First-principles data

crystal & symmetry & case & functional & remark & result \\
\hline
AlAs & - & - & r²SCAN + Boltzmann transport (3- and 4-phonon scattering) & only informally compared with measurements & lattice thermal conductivity at 300 K (isotopically pure) 101 W/(m K) \\
C & Fd-3m & Rh on C's site, charge +1, no free-carrier scattering & PBEsol (partly with r²SCAN force constants) + T-matrix and Boltzmann transport & the same calculation in r2SCAN missed its lab check on dopants that give free carriers; rough, as it's largely extrapolated to long waves; from a small supercell, whose images affect the defect strongly & lattice thermal conductivity at 300 K (1e21 defects/cm³) 132 W/(m K) \\
beta-Ga2O3 & - & hydrogen at an interstitial site, charge state +1, free-carrier scattering neglected, directionally averaged & HSE06 (partly with r²SCAN force constants) + T-matrix and Boltzmann transport & the same calculation in r2SCAN missed its lab check on dopants that give free carriers; the defect's scattering is probably a little low & lattice thermal conductivity at 300 K (1e17 defects/cm³) 16.2 W/(m K); lattice thermal conductivity at 300 K (1e18 defects/cm³) 16.2 W/(m K); lattice thermal conductivity at 300 K (1e19 defects/cm³) 16.1 W/(m K); lattice thermal conductivity at 300 K (1e20 defects/cm³) 15.4 W/(m K); lattice thermal conductivity at 300 K (1e21 defects/cm³) 12.1 W/(m K) \\
3C-SiC & F-43m & selenium-for-carbon substitution, defect charge +1, spin moment 1 μB, phonon-electron scattering not included & r²SCAN + T-matrix and Boltzmann transport & this method missed its lab check on dopants that give free carriers; the defect's scattering is probably a little low; leaves out scattering by the defect's spin or reorientation; may not be converged in the phonon mesh; rough, as it's largely extrapolated to long waves; sensitive to a small gap between the defect's levels & lattice thermal conductivity at 300 K (1e21 defects/cm³) 85.3 W/(m K) \\